Simulation summary

Calculations on bismuth on the molybdenum site (Bi$_\text{Mo}$) (site 3 of 3) in Mo$_3$S$_2$Te$_6$W (space group #6) (site fraction 1/6) with rVV10 yield a density of states within about 0.4 eV of the Fermi energy of 0.402 states/eV per atom.
Calculations on S$_4$SnY$_5$ (space group #87) with optB88-vdW yield a density of states within about 0.4 eV of the Fermi energy of 0.400 states/eV per atom.
Calculations on nitrogen on the carbon site (N$_\text{C}$) in AlCHf$_3$ (space group #63) (site fraction 1/6) with GGA-PBEsol yield a density of states within about 0.4 eV of the Fermi energy of 0.563 states/eV per atom.
Calculations on LaNiRhSbSn (space group #129) with r2SCAN+SOC yield a density of states within about 0.4 eV of the Fermi energy of 0.560 states/eV per atom.
With r2SCAN+SOC, we obtain for a neutral silicon-site vacancy (V$_\text{Si}$) in C$_2$SiZr$_4$ (space group #11) (28 atoms per supercell) a density of states within about 0.4 eV of the Fermi energy of 0.525 states/eV per atom.
With HSE, we obtain for Mn substituting for Rh in Hf3Rh2PdGaAl2 (space group Cm) (1 in 6) (remark: doubtful: the run may have ended in a false, metastable or unconverged electronic or spin state) a density of states within about 0.4 eV of the Fermi energy of 0.375 states/eV per atom.
With HSE, we obtain for GeSi2C2Sn (space group P63mc) a density of states within about 0.4 eV of the Fermi energy of 0.092 states/eV per atom.
Calculations on yttrium on the strontium site (Y$_\text{Sr}$) in Al$_2$Mg$_6$Sr (space group #123) (site fraction 1/4) with MS0 yield a density of states within about 0.4 eV of the Fermi energy of 0.394 states/eV per atom.
With HSE, we obtain for SnY$_6$Zn$_5$ (space group #12) a density of states within about 0.4 eV of the Fermi energy of 0.553 states/eV per atom.
Calculations on indium on the aluminum site (In$_\text{Al}$) (next to 6 Al and 6 V) in Al$_3$V$_2$ (space group #83) (site fraction 1/18) with r2SCAN+rVV10+SOC yield a density of states within about 0.4 eV of the Fermi energy of 0.645 states/eV per atom.
Calculations on a neutral Na interstitial in NaBa3Ru2O9 (space group P-3m1) (30-atom cell) with r²SCAN yield a density of states within about 0.4 eV of the Fermi energy of 0.580 states/eV per atom.
Calculations on oxygen on the selenium site (O$_\text{Se}$) (site 2 of 2) in 4Hb-tantalum diselenide (site fraction 1/24) with r2SCAN+D3(BJ) yield a density of states within about 0.4 eV of the Fermi energy of 0.522 states/eV per atom.
Calculations on Ca4Ga8Sn3Ge (space group I4/mmm) with AM05 yield a density of states within about 0.4 eV of the Fermi energy of 0.457 states/eV per atom.
With HSE, we obtain for Pd2AgSn (space group P4/mmm) a density of states within about 0.4 eV of the Fermi energy of 0.381 states/eV per atom.
With HISS, we obtain for a neutral Pt-on-Ga antisite in Rh6PtGa (space group C2/m) (32-atom cell) a density of states within about 0.4 eV of the Fermi energy of 0.734 states/eV per atom.
Calculations on Ag$_3$AuBa$_8$ (space group #166) with HSE yield a density of states within about 0.4 eV of the Fermi energy of 0.884 states/eV per atom.
With BEEF-vdW, we obtain for W substituting for Bi in La8Bi3Te4Se (space group R-3m) (1 in 6) a density of states within about 0.4 eV of the Fermi energy of 0.673 states/eV per atom.
With GGA-PBEsol, we obtain for Zr3Ta2AlC2 (space group P3m1) a density of states within about 0.4 eV of the Fermi energy of 0.633 states/eV per atom.
Calculations on scandium on the hafnium site (Sc$_\text{Hf}$) in C$_3$HfTi$_5$ (space group #12) (site fraction 1/4) with r2SCAN+SOC yield a density of states within about 0.4 eV of the Fermi energy of 0.627 states/eV per atom.
Calculations on Pb substituting for In in Mg2AuIn (space group P4/mmm) (1 in 8) with BLYP yield a density of states within about 0.4 eV of the Fermi energy of 0.360 states/eV per atom.
With optB86b-vdW, we obtain for gold on the palladium site (Au$_\text{Pd}$) in HfMgPd$_2$ (space group #194) (site fraction 1/16) a density of states within about 0.4 eV of the Fermi energy of 0.597 states/eV per atom.
Calculations on oxygen on the nitrogen site (O$_\text{N}$) in IrLaNSi (space group #129) (site fraction 1/8) with GGA-PBEsol yield a density of states within about 0.4 eV of the Fermi energy of 0.328 states/eV per atom.
Calculations on gallium on the aluminum site (Ga$_\text{Al}$) (site 3 of 4) in Al$_7$Cu$_3$Ru$_4$ (space group #123) (doped with 7.14% gallium) with HSE yield a density of states within about 0.4 eV of the Fermi energy of 0.212 states/eV per atom.
With N12, we obtain for a neutral gallium-on-iron antisite (Ga$_\text{Fe}$) (next to 6 Co and 2 Fe) in Co$_3$Fe$_3$Ga$_2$ (space group #47) (32 atoms per supercell) a density of states within about 0.4 eV of the Fermi energy of 0.827 states/eV per atom, a spin polarization near the Fermi level of -25.92 %, a total spin magnetic moment of the cell of 34.58 μB and a largest atomic spin magnetic moment of 2.601 μB.
With vdW-DF2, we obtain for a neutral gallium-site vacancy (V$_\text{Ga}$) in Ga$_2$Pt$_9$Y (space group #123) (24 atoms per supercell) a density of states within about 0.4 eV of the Fermi energy of 0.695 states/eV per atom.
With LDA, we obtain for niobium on the gold site (Nb$_\text{Au}$) in A15 AuTa$_3$ (site fraction 1/8) a density of states within about 0.4 eV of the Fermi energy of 1.028 states/eV per atom.
With HSE06+D3(BJ), we obtain for Pt$_5$SSe$_7$Te$_2$ (space group #1) (middle pair) a density of states within about 0.4 eV of the Fermi energy of 0.166 states/eV per atom.
Calculations on Ag$_2$GeTe$_4$Zn (space group #121) with rev-vdW-DF2 yield a density of states within about 0.4 eV of the Fermi energy of 0.228 states/eV per atom.
With HSE, we obtain for Mg13Ag2 (space group P-1) a density of states within about 0.4 eV of the Fermi energy of 0.309 states/eV per atom.
With HSE, we obtain for nitrogen on the carbon site (N$_\text{C}$) (site 3 of 4) in C$_6$Ti$_5$Zr (space group #123) (site fraction 1/24) a density of states within about 0.4 eV of the Fermi energy of 0.109 states/eV per atom.
Calculations on Ag$_2$Ni$_3$Pd$_3$Sn$_4$ (space group #10) with HISS yield a density of states within about 0.4 eV of the Fermi energy of 0.233 states/eV per atom.
Calculations on a neutral Ru interstitial in TaRu3B (space group Pm-3m) (40-atom cell) with r2SCAN+SOC yield a density of states within about 0.4 eV of the Fermi energy of 0.383 states/eV per atom.